{"compound": "kesterite ZnAg2SiS4", "system": "uniaxial [110] strain of +0.8%", "method": "HSE", "mean transverse strain ε_trans [%]": -0.283}
{"compound": "Gd2BiO2", "space_group": "I4/mmm", "system": "+1% uniaxial strain along [001]", "method": "GGA-PBEsol", "mean transverse strain ε_trans [%]": -0.186}
{"compound": "CuPdLa2Ge2", "space_group": "P-6m2", "system": "uniaxial [1-100] strain of +2.4%", "method": "r²SCAN", "mean transverse strain ε_trans [%]": -0.794}
{"compound": "rhombohedral AlLaO3", "system": "uniaxial [0001] strain of +1.6%", "method": "r²SCAN", "mean transverse strain ε_trans [%]": -0.293}
{"compound": "HgLaMg2P3", "space_group": "P6_3/mmc", "system": "uniaxial [11-20] strain of +2.4%", "method": "GGA-PBEsol", "mean transverse strain ε_trans [%]": -0.674}
{"compound": "SrBaSe2O6", "space_group": "R-3", "system": "uniaxial [1-100] strain of +1%", "method": "r²SCAN", "mean transverse strain ε_trans [%]": -0.453}
{"compound": "CdAs2", "space_group": "I4122", "system": "-0.8% uniaxial strain along [110]", "method": "r²SCAN", "mean transverse strain ε_trans [%]": 0.147}
{"compound": "Zn2SrF6", "space_group": "P-31m", "system": "uniaxial [1-100] strain of +1%", "method": "r²SCAN", "mean transverse strain ε_trans [%]": -0.410}
{"compound": "Zn2Mg2SSe3", "space_group": "P3m1", "system": "uniaxial [11-20] strain of +2%", "method": "r²SCAN", "mean transverse strain ε_trans [%]": -0.637}
{"compound": "ZnMgO2", "space_group": "P4/mmm", "system": "uniaxial [110] strain of -3%", "method": "r²SCAN", "mean transverse strain ε_trans [%]": 1.021}
{"compound": "Al2PAs", "space_group": "P-4m2", "system": "uniaxial [001] strain of -2.4%", "method": "r²SCAN", "mean transverse strain ε_trans [%]": 0.805}
{"compound": "AgNaF6", "space_group": "R-3", "system": "uniaxial [1-100] strain of +1%", "method": "r²SCAN", "mean transverse strain ε_trans [%]": -0.305}
{"compound": "InCdPS", "space_group": "R3m", "system": "uniaxial [0001] strain of -2.4%", "method": "r²SCAN", "mean transverse strain ε_trans [%]": 0.650}
{"compound": "w-BN", "space_group": "P63mc", "system": "+1.2% uniaxial strain along [1-100]", "method": "r²SCAN", "mean transverse strain ε_trans [%]": -0.107}
{"compound": "FeInB2O6", "space_group": "R-3", "system": "uniaxial [11-20] strain of -2%", "method": "HSE", "remark": "not the ground state", "mean transverse strain ε_trans [%]": 0.686}
{"compound": "GaNi2Co", "space_group": "P4/mmm", "system": "uniaxial [001] strain of -3%", "method": "r²SCAN", "mean transverse strain ε_trans [%]": 1.264}